Computed values

| Formula | Case | Theory | Remark | Quadrupole coupling C_Q of ⁷¹Ga [MHz] | Field-gradient asymmetry η |
|---|---|---|---|---|---|
| Ga2O3 (amorphous) | Ga atom (bonded to 5 O; 2.89 Å from the defect) at interstitial H (charge -1; as a hydroxyl; nearest metals Ga at 2.4 Å, Ga at 2.6 Å, Ga at 2.7 Å, Ga at 2.8 Å and Ga at 2.9 Å) | DFT (r2SCAN) | such values missed their lab check; a learned potential made the glass; metals trap two of the electrons, and in HSE06 such forms are almost never as stable as charge +1; includes a lasting rearrangement of the glass | 13.5 | 0.76 |
| a-InGaZnO4 obtained at a quenching rate of 270 K ps⁻¹ | Ga atom (neighbours O at 1.87, 1.87 and 1.87 Å; H at 1.53 Å; nearest metal Zn at 3.02 Å; 1.53 Å from the defect) at an O vacancy holding one H (charge +1; as H on metal; the missing O was bonded to 1 In and 3 Zn; nearest metals Zn at 1.9 Å, Zn at 2.3 Å, In at 2.6 Å, Zn at 2.9 Å and Ga at 3.2 Å) | LAK on r2SCAN geometries | such values missed their lab check; a learned potential made the glass; includes a lasting rearrangement of the glass | -29.0 | 0.16 |